Simulation summary

Compound, System, Method, Remark, Ru-C distance in the transition state (breaking bond) [Å], C-O distance in the transition state (forming bond) [Å], Magnitude of the transition state's imaginary frequency (rigid slab) [cm-1], Net Bader charge on the adsorbate in the transition state [e], Zero-point correction to the forward barrier [eV]
reaction Ru(tmm)(CO)3* + O* → Ru(CO)3* + CH2C(CH2)CH2O* on Ru(0001), tmm: trimethylenemethane, rev-vdW-DF2, DFT didn't follow the whole path, 2.96, 1.95, 486, -1.84, -0.06